GaAl3PAs3 in Cm, under uniaxial strain of +0.8% in the [010] direction by GGA-PBE (remark: doubtful) → conduction-band effective mass 0.12 m_0
FeCr2S2Se2 in C2/m by MACE-MPA-0 (machine-learned potential) → bulk modulus 49 GPa